Calculated properties

Compound; Symmetry; Case; Method; Remark; Result
H-covered GaN(0001); -; reaction H* + H* → H2(g) (recombinative desorption) at two neighbouring top atoms (Al-H and Ga-H), H on three top atoms in four, 1.05 nm² cell; HSE06-D3(BJ)//r2SCAN+rVV10; r2SCAN+rVV10 missed its lab check on barriers; "ΔE‡ 2.09 eV; barrier for the back reaction of the adsorbed products 0.01 eV; overall kinetic barrier for reaction and desorption (largest cumulative climb between any state and a later one) 2.44 eV"
Si3H8(ads) → SiH3SiHSiH3(ads) + H(ads) on Si-terminated NiSi2(111); -; -; r2SCAN+rVV10//rev-vdW-DF2; not checked against measurements; surface reaction energy ΔE, each adsorbate in its own cell -0.99 eV
V_O with added N near the a-SiO2/a-InGaZnO4 interface; -; at a depth of 1.2 Å in amorphous InGaZnO4 from interface 2; r²SCAN; "one site in one model; one charge is only metastable; the glass itself may hold the carrier; includes a wider rearrangement of the stack; the same calculation in HSE06 missed its lab check"; (+1/0) charge transition level above the VBM of amorphous InGaZnO4 -0.11 eV
Si substituting for Cu at the coincidence interface of Al-terminated θ-CuAl2(001) with O-terminated α-quartz SiO2(0001); -; on the highest-compression Cu site, 1 solute per 1.08 nm², 3:5 surface-cell ratio, 15° in-plane rotation, SiO2 under 3.5% and -0.4% strain; r²SCAN; "not checked against measurements; an idealized interface, with no sites tried inside the SiO2; the partner has distorted"; E_seg relative to a substitutional site in bulk CuAl2 (negative if bound) 0.13 eV
wurtzite GaN; #186; Cl atom occupying a N lattice site (Cl_N), charge state +2, free-carrier scattering neglected, directionally averaged; PBEsol (partly with r2SCAN force constants) + T-matrix and Boltzmann transport; "the same calculation in r2SCAN missed its lab check on dopants that give free carriers; the defect's scattering is probably a little low"; "number density of defects degrading the 300 K lattice thermal conductivity by 10% 6.9e+18 cm^-3; number density of defects degrading the 300 K lattice thermal conductivity by 50% 1.1e+20 cm^-3"
bond scission in CH3Cl* yielding CH3* + Cl* on hexagonal MoSi2(10-11) terminated by Si atoms; -; -; rev-vdW-DF2; -; "length of the breaking C-Cl bond in the transition state 2.31 Å; TS imaginary mode frequency with a frozen slab (absolute value) 438 1/cm; net adsorbate charge at the transition state from Bader analysis -0.29 e; ZPE correction to the forward barrier -0.05 eV"
oxygen vacancy in amorphous InGaZnO4; -; EF = E_CBM, μ = ½E(O2); DD-PBE0; "a learned potential made the glass; not checked against measurements"; standard deviation over samples of the lowest formation energy plus long-range migration barrier, charge +2 0.17 eV
gas-phase dissociative ionization e⁻ + SnH3(OMe) → SnH2(OMe) + H⁺ + 2 e⁻; -; -; ωB97M-V//ωB97X-D3(BJ); not checked against measurements; thermochemical threshold Eth(0 K) 16.58 eV
CuAl2; #140; freestanding (110) thin film (t = 0.99 nm), 9-layer slab, Al-terminated on both sides, outermost Al–Al interlayer spacing 1.35 Å before relaxation, ordered N adlayer on the top surface at 4.9 atoms/nm², transport along [1-1-1] at 300 K; PBEsol on rescaled r2SCAN geometries; not checked against measurements; "ballistic conductance per unit width at E − EF = -0.2 eV 6.70 G₀/nm; ballistic conductance per unit width at E − EF = -0.1 eV 6.56 G₀/nm; ballistic conductance per unit width at E − EF = +0.1 eV 7.50 G₀/nm; ballistic conductance per unit width at E − EF = +0.2 eV 7.70 G₀/nm"
gaseous Al(NEt2)3; -; name: tris(diethylamido)aluminium; binary-encounter-Bethe (BEB) theory on Hartree-Fock orbitals with an ωB97M-V threshold; not checked against measurements; "peak total electron-impact ionisation cross-section 41.2 Å²; E(σ_max) for electron-impact ionization 76 eV"
SiBrI2 on the Si/Ti-terminated C54 TiSi2(131) surface (a < b < c setting); -; -; rev-vdW-DF2; some starts fell apart, so it may be short-lived; "shortest Si-Ti distance (adsorbate Si, surface Ti) 2.54 Å; shortest bond from adsorbate Si to surface Si 2.86 Å; shortest I-Ti distance (adsorbate I, surface Ti) 2.71 Å; length of the Br–Si bond in the adsorbed state 2.27 Å; r_max(Si–I), adsorbate-internal bonds 2.90 Å"
slab model of the tetragonal HfO2 (101) surface (P42/nmc, free-standing, 5 cation layers); -; hkl in the 3.6 × 3.6 × 5.2 Å cell setting, 4 H2O/45 Å² adsorbed on each face; PBEsol on r2SCAN+rVV10 geometries; "the same calculation in r2SCAN+rVV10 missed its lab check; it may have no barrier to the lower form; only metastable"; "γ_surf (mean of both faces, relative to the crystal and free H2O at 0 K) -0.47 J/m²; adsorption energy per H2O relative to the bare film (negative if favorable) -1.192 eV"